Compound & Space group & System & Method & Remark & Result \\
\hline
Co$_5$Cr & Cmmm & - & LDA & - & density of states within about 0.2 eV of the Fermi energy 1.535 states/eV per atom; maximum spin magnetic moment on a single atom 0.003 μB \\
CoRhAs2 & Pmn21 & - & PBEsol & without LO-TO splitting & maximum zone-center phonon frequency (no LO-TO splitting) 301 1/cm \\
HfRh & Pmma & on the lattice of NbRh & r2SCAN+SOC & - & density of states within about 0.4 eV of the Fermi energy 0.629 states/eV per atom \\
B2 CuZr & - & +3% uniaxial strain along [111] & WC & - & density of states within about 0.2 eV of the Fermi energy 1.367 states/eV per atom; Fermi-surface average of v$_F$ 3.007 10⁵ m/s; strain energy E$_s$ 6.183 meV/atom; stress along the uniaxial loading direction (positive for tension) 3.623 GPa \\
Rh$_5$Ta & Cmmm & +0.5% biaxial strain in the (010) plane & HSE06 & - & computed bandgap 0.00 eV \\
BaCu2Bi4 & Cmmm & +0.8% biaxial strain in the (010) plane & r2SCAN+D3(BJ) & - & density of states within about 0.2 eV of the Fermi energy 0.460 states/eV per atom; strain energy E$_s$ 0.783 meV/atom; average in-plane normal stress (+ tensile, − compressive) 0.720 GPa \\
In$_4$Ti$_5$ & I4/mmm & +6.75% shear strain between [100] and [001] & SCAN+rVV10 & - & density of states within about 0.2 eV of the Fermi energy 0.682 states/eV per atom \\
AgAl$_4$Co$_3$ & P4/mmm & - & r2SCAN & - & density of states within about 0.2 eV of the Fermi energy 0.449 states/eV per atom; Hill-averaged shear modulus G$_H$ 78.92 GPa; modulus of elasticity (Hill average) 203.0 GPa; C$_{11}$ 295.8 GPa; C$_{12}$ 85.62 GPa; C$_{13}$ 132.6 GPa \\
ordered GeS$_{0.5}$Te$_{0.5}$ & R3m & +1.5% biaxial strain in the (0001) plane, other dimensions held & optB86b-vdW & - & strain energy E$_s$ 4.117 meV/atom; average in-plane normal stress (+ tensile, − compressive) 1.831 GPa \\
Mg$_4$RbSb$_3$ & P4/mmm & - & LDA & - & heat of formation -0.47 eV/atom \\
CdMgSeTe & R3m & +2% biaxial strain in the (10-10) plane & HLE17 & - & computed smallest direct gap 1.618 eV \\
C$_6$H$_{11}$NO$_5$ & P1 & at 1 GPa & HSE06+BSE & - & lowest direct exciton binding energy 3.026 eV; photon energy of the first optically allowed exciton resonance 4.899 eV; refractive index at 589 nm including excitonic effects 1.672 \\
HgPbSe$_2$ & P3m1 & - & revTPSS & - & heat of formation -0.32 eV/atom \\
Al$_5$TiZn$_2$ & C2/m & +1% biaxial strain in the (010) plane & HSE06 & - & volume 16.3 Å3/atom \\
C$_{34}$H$_{30}$N$_4$S$_2$ & P$\bar{1}$ & - & revM06 & - & computed smallest direct gap 2.889 eV \\
GaNiRu$_2$Zr$_4$ & R$\bar{3}$m & +1.6% uniaxial strain along [0001] & r2SCAN & - & volume 17.6 Å3/atom \\
K3NbO4 & I-42m & - & PBEsol & - & ε$_s$ 5.5 \\
HgLiPS$_4$ & I$\bar{4}$ & - & PET-MAD-S 1.6+D3(BJ) (machine-learned potential) & - & C$_{44}$ 17.38 GPa; ν$_{VRH}$ 0.338; polycrystalline longitudinal sound velocity 3.395 km/s; aggregate shear-wave velocity V$_S$ 1.680 km/s; Θ$_D$ (elastic) 197.5 K \\
CdLi$_9$Mg$_2$O$_3$ & P$\bar{3}$m1 & - & r2SCAN & - & crystallographic density D$_x$ 2.215 g/cm³; mean nearest-neighbour distance 2.199 Å \\
In$_2$SSe$_2$ & Immm & on the lattice of Sc2SSe2 & r2SCAN & - & mean nearest-neighbour distance 2.648 Å; average distance from the In site to its 6 nearest neighbors 2.672 Å \\
Mo$_5$Nb$_3$ & P4/mmm & - & HSE12s & - & lowest optical-branch frequency at the BZ center (negative for an imaginary mode) 72.50 1/cm \\
AuBaGaZn$_2$ & I4mm & - & MACE-MPA-0 (machine-learned potential) & - & C$_{44}$ 24.00 GPa; ν$_{VRH}$ 0.330; polycrystalline longitudinal sound velocity 2.979 km/s; aggregate shear-wave velocity V$_S$ 1.501 km/s; Θ$_D$ (elastic) 175.9 K \\
AlLaO$_5$Si & C2/c & - & r2SCAN & - & optical transition energy (median) 11.46 eV \\
Co$_2$W & Fd$\bar{3}$m & spins ferromagnetic & AM05 & - & magnetic moment 0.00 μB/atom \\
CGe$_7$ & P$\bar{4}$3m & -1.6% biaxial strain in the (111) plane & CHGNet 0.3.0 (machine-learned potential) & - & strain energy E$_s$ 1.074 meV/atom; average in-plane normal stress (+ tensile, − compressive) -0.598 GPa \\
MoSe$_6$Te$_2$W$_3$ & Pmm2 & +6.75% shear strain between [010] and [001] & r2SCAN+rVV10 & - & orientationally averaged effective hole mass (harmonic average) 0.996 m_0 \\
SnTaTi$_2$ & P4$_2$/mmc & +2% biaxial strain in the (001) plane & LDA & - & density of states within about 0.2 eV of the Fermi energy 1.696 states/eV per atom \\
BaBi2Nb2O9 & I4/mmm & - & rev-vdW-DF2 & - & optical transition energy (median) 5.616 eV \\
Sr2CuNi3P4 & P-4m2 & - & PET-OMat-S (machine-learned potential) & - & K$_0$ 98 GPa \\
I$_6$InK$_2$Sb & R3 & - & PET-OMAD-S (machine-learned potential) & - & lowest optical-branch frequency at the BZ center (negative for an imaginary mode) 17.66 1/cm \\
Mg2ZnS2Se & I4mm & - & HSE06 & - & computed smallest direct gap 2.637 eV; optical transition energy (median) 6.915 eV \\
D022-type AlNi$_3$ & - & - & EAM (force field) & - & volume 10.9 Å3/atom \\